DFT results

Compound; Functional; Remark; Vacancy formation energy E_v^f (Ir) [eV]; Iridium self-interstitial formation energy [eV]
self-diffusion along the Σ9 (221) symmetric [11̄0] tilt boundary of an fcc Ir bicrystal; DFT (PBEsol); the same calculation in r2SCAN missed its lab check; 1.61; 2.92